formula & symmetry & method & result \\
\hline
Sc3HfCo8 & R3m & r2SCAN + SOC & orbital moments (spins along a, Hf) -0.030 μB \\
CoMnNbTi & P4mm, no. 99 & r2SCAN + SOC & orbital moments (spins along a, Ti) -0.008 μB \\
Co4RhPt & Cmcm & r2SCAN + SOC & orbital moments (spins along b, Rh) 0.050 μB; orbital moments (spins along b, Pt) 0.112 μB; orbital moments (spins along a, Rh) 0.053 μB; orbital moments (spins along a, Pt) 0.106 μB \\
Fe$_{2}$Ga$_{3}$La$_{3}$ & C2/m, no. 12 & r2SCAN + SOC & orbital moments (spins along [0.08 0 1], Fe) 0.050 μB; orbital moments (spins along [1 0 −0.45], Fe) 0.043 μB \\
Ga$_{2}$MnRh & P4/mmm, no. 123 & r2SCAN + SOC & orbital moments (spins along c, Mn) 0.026 μB; orbital moments (spins along c, Rh) 0.009 μB; orbital moments (spins along a, Mn) 0.007 μB; orbital moments (spins along a, Rh) 0.006 μB \\
Co$_{2}$CrIr & Amm2, no. 38 & r2SCAN + SOC & orbital moments (spins along a, Ir) 0.090 μB; orbital moments (spins along c, Ir) 0.106 μB \\
B$_{2}$Fe$_{8}$YZr & P6/mmm, no. 191 & r2SCAN + SOC & orbital moments (spins along c, Y) -0.005 μB; orbital moments (spins along c, Zr) -0.021 μB; orbital moments (spins along a, Y) -0.005 μB; orbital moments (spins along a, Zr) -0.030 μB \\
As$_{2}$BaMn$_{2}$ & I4/mmm, no. 139 & r2SCAN + SOC & orbital moments (spins along c, Mn) 0.017 μB; orbital moments (spins along a, Mn) 0.014 μB \\
NiPdPtZn & I$\bar{4}$m2, no. 119 & r2SCAN + SOC & orbital moments (spins along c, Pd) -0.005 μB; orbital moments (spins along c, Pt) 0.092 μB; orbital moments (spins along a, Ni) 0.046 μB; orbital moments (spins along a, Pd) 0.009 μB \\
F$_{8}$HfV$_{2}$ & C2/m, no. 12 & r2SCAN + SOC & orbital moments (spins along [0.26 0 1], V) -0.030 μB \\
Al$_{3}$MnRh$_{4}$ & Pmmm, no. 47 & r2SCAN + SOC & orbital moments (spins along a, Mn) 0.018 μB; orbital moments (spins along c, Mn) 0.017 μB \\
3R-CuFeO$_{2}$ & - & r2SCAN + SOC & orbital moments (spins along [1 2 −4], Fe) 0.024 μB; orbital moments (spins along a, Fe) 0.017 μB \\
ZrMnNiSi2 & I-4m2 & r2SCAN + SOC & orbital moments (spins along b, Zr) -0.002 μB; orbital moments (spins along b, Mn) 0.027 μB; orbital moments (spins along [−0.60 0 1], Zr) 0.001 μB; orbital moments (spins along [−0.60 0 1], Mn) 0.016 μB; orbital moments (spins along [−0.60 0 1], Ni) 0.002 μB \\
Y2Ru3Ga & R-3m & r2SCAN + SOC & orbital moments (spins along c, Ru) 0.050 μB; orbital moments (spins along c, Ga) 0.001 μB; orbital moments (spins along a, Y) -0.008 μB; orbital moments (spins along a, Ru) 0.052 μB; orbital moments (spins along a, Ga) -0.004 μB \\
AlMn$_{3}$Ni$_{4}$ & I4/mmm, no. 139 & r2SCAN + SOC & orbital moments (spins along c, Al) -0.002 μB; orbital moments (spins along a, Al) -0.002 μB \\
NiRh$_{2}$Ru & P4/mmm, no. 123 & r2SCAN + SOC & orbital moments (spins along c, Ru) 0.009 μB; orbital moments (spins along c, Rh) 0.019 μB; orbital moments (spins along a, Rh) 0.016 μB \\
Fe3Ni4Al & I4/mmm & r2SCAN + SOC & orbital moments (spins along c, Al) -0.002 μB; orbital moments (spins along a, Al) -0.001 μB \\
Mn2FeGeC & C2/m & r2SCAN + SOC & orbital moments (spins along [−0.06 0 1], Mn) 0.011 μB; orbital moments (spins along [−0.06 0 1], Fe) 0.058 μB; orbital moments (spins along b, Mn) 0.011 μB; orbital moments (spins along b, Fe) 0.035 μB \\
Sc5TiAu6 & Immm & r2SCAN + SOC & orbital moments (spins along c, Ti) -0.022 μB; orbital moments (spins along a, Ti) -0.017 μB \\
AuFe$_{2}$Pd$_{9}$ & P4/mmm, no. 123 & r2SCAN + SOC & orbital moments (spins along c, Fe) 0.064 μB; orbital moments (spins along a, Fe) 0.064 μB \\
τ-AlMn & - & r2SCAN + SOC & orbital moments (spins along c, Mn) 0.016 μB; orbital moments (spins along a, Mn) 0.012 μB \\
Fe$_{2}$Sc$_{2}$Zr$_{3}$ & C2/m, no. 12 & r2SCAN + SOC & orbital moments (spins along [0.62 0 1], Sc) -0.002 μB; orbital moments (spins along [0.62 0 1], Fe) 0.029 μB; orbital moments (spins along b, Sc) -0.002 μB; orbital moments (spins along b, Fe) 0.027 μB \\
CoLaN & P4$_{2}$/mmc, no. 131 & r2SCAN + SOC & orbital moments (spins along c, La) -0.017 μB; orbital moments (spins along a, La) -0.011 μB \\
GaRhV$_{2}$ & Pmmn, no. 59 & r2SCAN + SOC & orbital moments (spins along [0.02 0 1], V) -0.008 μB; orbital moments (spins along [1 0 −0.01], V) -0.010 μB \\
Fe$_{6}$Ni$_{5}$Pt & Cmmm, no. 65 & r2SCAN + SOC & orbital moments (spins along c, Pt) 0.082 μB; orbital moments (spins along b, Pt) 0.081 μB \\
MoPt9Zn2 & P4/mmm & r2SCAN + SOC & orbital moments (spins along c, Mo) 0.028 μB; orbital moments (spins along a, Mo) 0.022 μB \\
FeZn$_{5}$ & Cmmm, no. 65 & r2SCAN + SOC & orbital moments (spins along a, Fe) 0.054 μB; orbital moments (spins along b, Fe) 0.063 μB \\
CrMn$_{2}$NSb & P4/mmm, no. 123 & r2SCAN + SOC & orbital moments (spins along c, Cr) 0.010 μB; orbital moments (spins along c, Mn) 0.008 μB; orbital moments (spins along c, Sb) 0.006 μB; orbital moments (spins along a, Cr) -0.011 μB; orbital moments (spins along a, Mn) 0.020 μB \\
FeLa$_{2}$LiO$_{6}$ & R$\bar{3}$, no. 148 & r2SCAN + SOC & orbital moments (spins along [0.58 −0.35 1], Fe) 0.005 μB; orbital moments (spins along [−0.79 1 0.21], Fe) 0.007 μB \\
MnSi$_{2}$TiY & I$\bar{4}$m2, no. 119 & r2SCAN + SOC & orbital moments (spins along c, Ti) -0.017 μB; orbital moments (spins along c, Mn) 0.016 μB; orbital moments (spins along a, Y) -0.006 μB; orbital moments (spins along a, Ti) -0.014 μB; orbital moments (spins along a, Mn) 0.011 μB \\
AuMnNi & Cmcm, no. 63 & r2SCAN + SOC & orbital moments (spins along a, Mn) 0.010 μB; orbital moments (spins along b, Mn) 0.002 μB \\
GeMnTa$_{4}$ & P4/mcc, no. 124 & r2SCAN + SOC & orbital moments (spins along c, Mn) -0.017 μB \\